| crystal | symmetry | functional | remark | formation energy from the elements [eV/atom] |
|---|---|---|---|---|
| LuAgNF | R3m | PBE+D3(BJ) | - | -1.55 |
| hexagonal Sc₂BiAlO₆ | P-6m2, hexagonal | TPSS | doubtful: it includes the strain energy of another functional's geometry | -2.59 |